{"formula": "Ru thermal ALD (substrate: Ru(0001), first pulse: Ru(MeCp)2, second pulse: O₃)", "case": "doses: 10 Pa for 2 s then 100 Pa for 10 s, with 5 s purges", "xc": "a mean-field microkinetic model on r2SCAN+rVV10//rev-vdW-DF2 (worse than guessing on published processes)", "remark": "this model missed its lab check; the model has no sink for the precursor's carbon, so any that stays limits growth; self-limited growth, with solid RuO2 favoured", "net GPC (Ru, 300 °C) [atoms/nm²]": 1.5}